Calculated properties

compound & space group & case & theory & remark & result \\
\hline
SiCl₄ on GaN(101̄0) (F on every top Ga, H on every top N, one each) & - & coverage 1.01 per nm², reacted: split into SiFCl3 (with F from the surface, unbound) and Cl (on Ga), 1 Si-Cl bond opened & RPBE-D3//r2SCAN+rVV10 & not checked against measurements; other products may be lower & reactive adsorption energy from the gas (negative if exothermic) -1.25 eV \\
AlNi & Pm3̄m, cubic & surface step with line direction [11̄1] on the (110) plane, unreconstructed, one layer high, from the vicinal (4 3 -1) surface with terraces 8.2 Å wide, for the Ni atom with 12 neighbours within 2.98 Å & PBEsol & - & outward displacement from the bulk site (normal to the vicinal surface) 0.04 Å; mean change in its bond lengths from the bulk 0.1 %; centre of its occupied d states (relative to the Fermi level) -2.13 eV \\
column-ordered B-substituted AlN (8.33% of cations, whole columns along c) in the layered hexagonal structure with the buckling fixed at zero & - & stress-free, Al44B4N48 cell & PBEsol & not checked against measurements & lattice constant a 3.230 Å; lattice constant c 4.197 Å \\
reactant complex of the gas-phase reaction Zr(N(CH3)2)4 + cyclo[NHSiH2NHSiH2] → Zr(NHSiH2NHSiH2N(CH3)2)(N(CH3)2)3 & - & singlet; second reactant: a molecular model of a silazane ring of two Si; surface modeled: silicon nitride & PBE0-D3(BJ)//ωB97X-D3(BJ) & not checked against measurements; a structure keeps a stray imaginary mode & enthalpy at 298 K relative to the separated reactants -68.9 kJ/mol \\
NH₂ on the mixed aluminum/scandium-terminated Al₃Sc (111) surface & - & - & RPBE//rev-vdW-DF2 & the same calculation in rev-vdW-DF2 missed its lab check & formation energy (against NH3(g) and H2(g)) -0.57 eV \\
dissociation of an isolated CF₂Cl₂ molecule into CFCl₂ and F⁻ upon capture of a free electron & - & - & ωB97M-V//ωB97X-D3(BJ) & not checked against measurements & thermochemical threshold energy at 0 K 1.61 eV \\
monoclinic Ga₂O₃ & - & Sc_{Ga}, charge 0, on the Ga site with 6 O at 1.94 to 2.07 Å, atom: O with 3 Ga at 1.86 to 2.07 Å and 1 Sc at 2.13 Å, 2.1 Å from the defect & r2SCAN ΔSCF & such values missed their lab check & core-level O 1s binding-energy shift (relative to the same site in the perfect crystal) -0.18 eV; core-level O 1s binding-energy shift (relative to the mean over O's sites in the perfect crystal) -0.08 eV; initial-state part of the O 1s shift (relative to the same site in the perfect crystal) -0.23 eV; final-state (screening) part of the O 1s shift (relative to the same site in the perfect crystal) 0.05 eV \\
AlN & - & As_{Al}, charge +2, no free-carrier scattering, 1e20 defects/cm³, averaged over directions & r2SCAN + T-matrix and Boltzmann transport & this method missed its lab check on dopants that give free carriers; the defect's scattering is probably a little low & lattice thermal conductivity at 300 K (free paths limited by boundaries to 20 nm) 29.4 W/(m K); lattice thermal conductivity at 300 K (free paths limited by boundaries to 100 nm) 62.6 W/(m K); lattice thermal conductivity at 300 K (free paths limited by boundaries to 1000 nm) 111 W/(m K) \\